First-principles data

Al2AgMgSr [Imm2, No. 44] | r²SCAN | λ_e-ph 0.336 | conduction-electron mean free path at 300 K 10.29 nm